Calculated properties

formula, space group, functional, remark, formation energy [eV per atom]
CdHg2ZnTe2S2, No. 38, LDA, -, -0.35
ZrHfCN, I-4m2, r2SCAN+SOC, -, -1.58
Mn2CoGa, No. 216, HSE06, "doubtful: the run may have ended in a false, metastable or unconverged electronic or spin state", -0.03
Sr2GaSn, No. 38, MS-PBEl, doubtful: it includes the strain energy of another functional's geometry, -0.58
Sc2HfZn6, No. 191, optB88-vdW, -, -0.34
TaNbCo, No. 69, r2SCAN, -, -0.15
Ca4Co2NiPtN4, No. 69, HSE06, -, -0.49
Sc2Pd2HgAu, No. 38, r2SCAN+SOC, -, -0.85
In5N3As2, C2, r2SCAN, -, -0.09
AuInSn, No. 186, LDA, -, -0.18
Ga4In, C2/m, OFR2, -, 0.04
Nb2Pt, No. 140, TM, -, -0.39
SiCl3, R-3, LDA, -, -1.30
AuGeSb, P213, optB88-vdW, doubtful: it includes the strain energy of another functional's geometry, 0.10
Sr3BiO, No. 221, r2SCAN, -, -1.67
AgAuIn2Se4, No. 82, r2SCAN, -, -0.46